First-principles data

PBEsol run on cubic Rh (metallic rhodium) (Fm-3m, no. 225), randomly located hydrogen interstitial defects (H_i), concentration of 5.8 per 100 host sites finished: typical nearest-neighbour H–H separation = 3.40 Å, typical distance d(H–Rh) to the closest Rh atom = 1.92 Å, typical nearest-neighbour Rh–Rh separation = 2.65 Å